DFT results

| Crystal | Space group | Theory | Reflectivity at 450 nm [%] | Reflectivity at 550 nm [%] | Reflectivity at 633 nm [%] | Reflectivity at 650 nm [%] |
|---|---|---|---|---|---|---|
| La3CuZn2 | Cmmm | DFT-r2SCAN | 61 | 60 | 57 | 57 |
| NbIr7 | Fm-3m | DFT-r2SCAN | 67 | 69 | 69 | 68 |